Q: What does r2SCAN meta-GGA give for MnCr5O16 [P21/c] (element: Li)?
A: The average lithium insertion voltage is 4.30 V and the theoretical specific capacity for lithium insertion is 92 mAh/g.